Calculated properties

Calculations on YSc3P4 [Cmmm] with r²SCAN+rVV10 yield a total magnetic moment per atom of 0.00 μ_B/atom. With r2SCAN, we obtain for tetragonal NaFe2As2 [I4/mmm] a total magnetic moment per atom of 0.00 μ_B/atom. Calculations on monoclinic In4S5 [C2/m] with r2SCAN yield a total magnetic moment per atom of 0.00 μ_B/atom. With r2SCAN, we obtain for Tm4Ga3Si [Pmm2] (remark: 4f moments left out; the magnetic order is undecided) a total magnetic moment per atom of 0.11 μ_B/atom. Calculations on rock-salt TaC [Fm-3m] with r2SCAN yield a total magnetic moment per atom of 0.00 μ_B/atom. Calculations on monoclinic Ba2Cu2HfS5 [C2/m] with r²SCAN+rVV10 yield a total magnetic moment per atom of 0.00 μ_B/atom. Calculations on Cu2HgGeSeS3 [Cm] with HSE06 yield a total magnetic moment per atom of 0.00 μ_B/atom. Calculations on rhombohedral Cs2Zr(BO3)2 [R-3m] with r²SCAN+rVV10 yield a total magnetic moment per atom of 0.00 μ_B/atom.